Calculated properties

The (11-20) surface of YInTeSe [R3m] (ending in YInTeSe over YInTeSe, from the bulk band edges) was studied in r²SCAN+rVV10, where its VBM depth below vacuum equals 3.80 eV.